First-principles data

D022 Al3Ti, W atom occupying a Ti lattice site (W_Ti), 1 out of 9 by DFT-r2SCAN => cell parameter a 3.815 Å, unit-cell edge length c 8.531 Å, average distance from the dopant site to its 12 nearest neighbors 2.805 Å, change in average atomic volume -0.836 %
AgCo4Se8 (space group I-4m2) by DFT-r2SCAN => cell parameter a 7.122 Å, unit-cell edge length c 10.07 Å
Cu2AsCl (space group P3m1) by DFT-r2SCAN => cell parameter a 3.388 Å, unit-cell edge length c 6.878 Å, mass per unit volume 5.767 g/cm^3, ⟨d_NN⟩ 2.368 Å, minimum interatomic distance 2.257 Å
ZrSc2BaO6 (space group Pmn21), Pb atom occupying a Ba lattice site (Pb_Ba), 1 out of 4 by DFT-r2SCAN => cell parameter a 7.950 Å, b-axis length 5.807 Å, unit-cell edge length c 5.562 Å, average distance from the dopant site to its 8 nearest neighbors 2.732 Å, change in average atomic volume -0.737 %
La6AgGa (space group C2/m), Cu substituting for Ag, 1 in 4 by DFT-PBEsol => cell parameter a 7.487 Å, b-axis length 7.509 Å, unit-cell edge length c 9.215 Å, average distance from the dopant site to its 8 nearest neighbors 3.112 Å, change in average atomic volume -0.840 %
ε-TaN (space group P-62m), La atom occupying a Ta lattice site (La_Ta) (6-fold site), 1 out of 18 by DFT-r2SCAN => cell parameter a 5.256 Å, unit-cell edge length c 2.952 Å, average distance from the dopant site to its 6 nearest neighbors 2.365 Å, change in average atomic volume 3.626 %
Au2Pt7Sr3 (space group C2/m) by DFT-r2SCAN => cell parameter a 9.554 Å, b-axis length 5.516 Å, unit-cell edge length c 9.544 Å
Al3Ru2 (space group I4/mmm), Si atom occupying a Ru lattice site (Si_Ru), 1 out of 10 by DFT-r2SCAN => cell parameter a 3.090 Å, unit-cell edge length c 14.26 Å, average distance from the dopant site to its 14 nearest neighbors 2.813 Å, change in average atomic volume 0.701 %
ordered Mg0.25Cd0.75Te (space group P-43m), S atom occupying a Te lattice site (S_Te), 1 out of 16 by DFT-r2SCAN => cell parameter a 6.487 Å, average distance from the dopant site to its 4 nearest neighbors 2.572 Å, change in average atomic volume -2.111 %
Cd6Mg2S3Se5 (space group Cm), Au atom occupying a Mg lattice site (Au_Mg) (site 1 of 2), 1 out of 4 by DFT-r2SCAN => cell parameter a 28.76 Å, b-axis length 4.223 Å, unit-cell edge length c 7.323 Å, average distance from the dopant site to its 4 nearest neighbors 2.584 Å, change in average atomic volume 0.002 %
ilmenite NiTiO3 (space group R-3), Ir substituting for Ti, 1 in 8 by DFT-PBEsol (remark: not the ground state) => cell parameter a 4.980 Å, unit-cell edge length c 13.66 Å, average distance from the dopant site to its 6 nearest neighbors 2.023 Å, change in average atomic volume -0.077 %
Ta2O5 (space group Pmmn), Ge atom occupying an O lattice site (Ge_O) (site 1 of 3), 5% Ge doping by DFT-r2SCAN => cell parameter a 3.737 Å, b-axis length 13.92 Å, unit-cell edge length c 3.828 Å, average distance from the dopant site to its 2 nearest neighbors 2.434 Å, change in average atomic volume 2.981 %
Zn2Au2ScSr (space group C2/m) by DFT-PBEsol => cell parameter a 7.767 Å, b-axis length 4.462 Å, unit-cell edge length c 7.249 Å, mass per unit volume 8.689 g/cm^3, ⟨d_NN⟩ 2.776 Å, mean nearest-neighbour (NN) distance of scandium for a coordination number of 12 2.943 Å
Zr2InAl (space group I4/mmm), Fe substituting for Al, 1 in 8 by DFT-r2SCAN => cell parameter a 4.367 Å, unit-cell edge length c 8.607 Å, average distance from the dopant site to its 12 nearest neighbors 3.053 Å, change in average atomic volume -0.451 %
GaMnGe (space group P4/nmm), Pb atom occupying a Ge lattice site (Pb_Ge), 1 out of 8 by DFT-PBEsol => cell parameter a 3.921 Å, unit-cell edge length c 5.799 Å, average distance from the dopant site to its 9 nearest neighbors 2.765 Å, change in average atomic volume 3.117 %
YbCs2Cl4 (space group I4/mmm) by DFT-PBEsol => cell parameter a 5.316 Å, unit-cell edge length c 17.02 Å